Simulation summary

Ca2Co3Ge4Si (No. 72)
functional: r2SCAN meta-GGA
net magnetization: 0.11 μB/atom